DFT results

gaseous FeBr(CO)4⁻, singlet, anion of: bromotetracarbonyliron; ωB97X-D3(BJ); maximum bond angle θ(C-Fe-C): 120 deg